Simulation summary

asymmetric 52.2° grain boundary (3 -4 0)/(2 -11 10) (Σ75) in fcc Ir by r2SCAN → V_exc per unit area 0.33 angstrom, shortest Ir–Ir interatomic distance 2.49 angstrom
intrinsic stacking fault on (1 1 1) with displacement vector 1/6[1 1 -2] in fcc Rh by r2SCAN → V_exc per unit area 0.01 angstrom, shortest Rh–Rh interatomic distance 2.68 angstrom
asymmetric 41.0° grain boundary (1 -11 7)/(3 -3 1) (Σ57) in fluorite CoSi2 by r2SCAN → V_exc per unit area 0.12 angstrom, shortest Si–Si interatomic distance 2.34 angstrom, shortest silicon-cobalt distance 2.17 angstrom, shortest Co–Co interatomic distance 2.46 angstrom
asymmetric tilt boundary between (-6 6 7) and (-7 7 5) planes of two fcc Cu grains rotated by 12.7° about [110] by r2SCAN (remark: a lower structure may exist; may depend on the cell's size) → V_exc per unit area 0.23 angstrom, shortest Cu–Cu interatomic distance 2.35 angstrom